Simulation summary

surface-fluorinated monoclinic HfO2(-111) (F coverage: 18.3 atoms/nm²), top Hf atom (originally bonded to 6 F; already out on the surface, 6.3 Å from its lattice site) carrying 3 H (the surface has 3 F fewer), rebuilt surface geometry, in-plane cell area 1.31 nm² by r²SCAN+rVV10 (remark: includes a rearrangement of the surface; the surface has many rebuilt forms, and lower ones may exist; the surface is metastable, as it has a lower form) → Bader charge of the Hf atom 2.68 e, total Bader charge of the ligands -1.77 e, outward displacement of the Hf atom -2.88 Å, length of the Hf atom's shortest bond to the surface 2.00 Å, number of the Hf atom's remaining bonds to the surface 4
stibnite Sb2S3, Hf-for-Sb substitution, 4c Wyckoff site, 5 S neighbors, mean distance 2.70 Å by r²SCAN+rVV10 → Bader charge of the Hf atom (defect charge +1) 2.24 e, Bader charge of the Hf atom (defect charge -1) 2.22 e